Task: estimate the HSE06+D3 result for a sheet of InAlS2Se (Cmc21) (2 layers).
Answer: CBM depth below vacuum 4.33 eV

Q: What does DFT (r2SCAN) give for the (010) surface of Au5Cu (Amm2) (8.5 Å film)?
A: The average DOS within approximately ±0.2 eV of the Fermi level is 0.317 states/eV per atom.

Q: What does DFT (r2SCAN) give for Cr$_9$Li$_2$Si$_{16}$ (C2) (middle pair)?
A: The a-axis lattice constant is 13.26 Å, the lattice parameter b is 7.638 Å, the lattice parameter c is 7.665 Å and the minimum Li–Li separation is 3.066 Å.

Task: estimate the DFT (r2SCAN) result for the (100) SrPdNiSb$_2$ surface (P4/nmm) (6.8 Å film).
Answer: E$_{surf}$ 0.78 J/m^2

Task: estimate the r²SCAN+D3(BJ) result for a neutral S monovacancy (site 2 of 2) in Ga$_8$TeSe$_5$S$_2$ (P3m1) (48-atom cell).
Answer: mean outward displacement of first-shell atoms from the defect site -0.195 Å and maximum change in position of a host atom 0.395 Å

Q: What does DFT (r2SCAN) give for Ti$_4$In$_5$AgAl$_6$ (Fmmm)?
A: The average distance between In and its 12 nearest neighbours is 2.938 Å.

Task: estimate the WC+SOC result for a Na-on-Cd substitution in CdO (Fm$\bar{3}$m) (12.5% Na).
Answer: average DOS within approximately ±0.4 eV of the Fermi level 0.542 states/eV per atom

Q: What does DFT (PBEsol) give for orthorhombic perovskite CsPbCl$_3$?
A: The harmonic average of the effective mass of holes over crystal directions is 1.680 m_0.